Simulation summary

At the r2SCAN-D4//ωB97X-D3(BJ) level, the gas-phase dissociative electron attachment e⁻ + c-C4H2F6 → C4H2F5⁻ (SMILES F[C]1CC(F)(F)C1(F)F) + F (parent molecule: 1,1,2,2,3,3-hexafluorocyclobutane) (remark: not checked against measurements) shows a thermochemical reaction threshold ΔE(0 K) of 3.29 eV.
At the PBE0-D3(BJ)//ωB97X-D3(BJ) level, the gas-phase ion-pair formation e⁻ + ZrCl3(OPh) → ZrCl3⁺ + OPh⁻ + e⁻ (remark: not checked against measurements) shows a thermochemical reaction threshold ΔE(0 K) of 9.78 eV.
According to ωB97M-V//ωB97X-D3(BJ), the gas-phase ion-pair formation e⁻ + GaMe(SiMe3) → GaMe⁺ + SiMe3⁻ + e⁻ (remark: not checked against measurements) has a thermochemical reaction threshold ΔE(0 K) of 8.11 eV.
At the r2SCAN-D4//ωB97X-D3(BJ) level, electron-impact cracking of RhF$_2$(NH$_2$) gas to RhF$_2$⁺ + NH$_2$ + 2e⁻ (remark: not checked against measurements; a ground state's spin is unsure) shows a thermochemical reaction threshold ΔE(0 K) of 12.69 eV.
At the ωB97M-V//ωB97X-D3(BJ) level, the gas-phase dissociative electron attachment e⁻ + SnMe3(SiMe3) → SnMe2(SiMe3) + CH3⁻ (remark: not checked against measurements) shows a thermochemical reaction threshold ΔE(0 K) of 2.84 eV.
According to r2SCAN-D4//ωB97X-D3(BJ), the gas-phase dissociative electron attachment e⁻ + [MgBr2]2 → MgBr2⁻ + MgBr2 (remark: not checked against measurements) has a thermochemical reaction threshold ΔE(0 K) of 0.39 eV.
According to B2GP-PLYP-D3(BJ)//ωB97X-D3(BJ), the gas-phase dissociative ionization e⁻ + BHMe → BH⁺ + CH3 + 2 e⁻ (remark: not checked against measurements) has a thermochemical reaction threshold ΔE(0 K) of 13.16 eV.
At the PBE0-D3(BJ)//ωB97X-D3(BJ) level, the gas-phase dissociative ionization e⁻ + IrMe(CO)4 → IrMe(CO)3 + CO⁺ + 2 e⁻ (remark: not checked against measurements) shows a thermochemical reaction threshold ΔE(0 K) of 15.02 eV.
At the r2SCAN-D4//ωB97X-D3(BJ) level, the gas-phase dissociative electron attachment e⁻ + Rh(thd)(CO) → Rh(CO)⁻ + thd (thd: 2,2,6,6-tetramethyl-3,5-heptanedionato) (remark: not checked against measurements) shows a thermochemical reaction threshold ΔE(0 K) of 2.37 eV.
According to r2SCAN-D4//ωB97X-D3(BJ), dissociative electron attachment to gas-phase C$_3$H$_8$ producing C$_2$H$_5$⁻ and CH$_3$ (parent molecule: propane) (remark: not checked against measurements) has a thermochemical reaction threshold ΔE(0 K) of 3.81 eV.
At the ωB97M-V//ωB97X-D3(BJ) level, the OH⁺ + WO$_2$(OH) + 2e⁻ fragmentation channel of gas-phase WO$_2$(OH)$_2$ under electron impact (remark: not checked against measurements) shows a thermochemical reaction threshold ΔE(0 K) of 18.05 eV.
According to B2GP-PLYP-D3(BJ)//ωB97X-D3(BJ), the gas-phase dissociative ionization e⁻ + TiCl3I → TiCl2I⁺ + Cl + 2 e⁻ (remark: not checked against measurements) has a thermochemical reaction threshold ΔE(0 K) of 12.45 eV.
According to r2SCAN-D4//ωB97X-D3(BJ), the gas-phase dissociative electron attachment e⁻ + ReBr4 → ReBr3 + Br⁻ (remark: not checked against measurements) has a thermochemical reaction threshold ΔE(0 K) of -0.39 eV.
At the PBE0-D3(BJ)//ωB97X-D3(BJ) level, the TeI$_3$⁺ + I + 2e⁻ channel in electron ionization of gaseous TeI$_4$ (remark: not checked against measurements) shows a thermochemical reaction threshold ΔE(0 K) of 8.49 eV.
According to ωB97M-V//ωB97X-D3(BJ), the gas-phase dissociative ionization e⁻ + TiCl3(OH) → TiCl2(OH) + Cl⁺ + 2 e⁻ (remark: not checked against measurements) has a thermochemical reaction threshold ΔE(0 K) of 16.69 eV.
At the B2GP-PLYP-D3(BJ)//ωB97X-D3(BJ) level, the gas-phase dissociative ionization e⁻ + HfEt(NMe2)2 → Hf(NMe2)2 + C2H5⁺ + 2 e⁻ (remark: not checked against measurements) shows a thermochemical reaction threshold ΔE(0 K) of 10.77 eV.